Within vdW-DF-cx, Ta4Ti2NbVB8 (space group C2/m, No. 12) (remark: doubtful: it includes the strain energy of another functional's geometry) is found to have a mixing enthalpy with respect to P2/m Ta2TiVB4 and P2/m Ta2TiNbB4 of 5.165 meV/atom.